With r2SCAN+D3(BJ)-ATM+SOC, we obtain for the (010) surface of FrNa2Bi (Pmmn) (7.6 Å film) an ionization energy of 2.42 eV.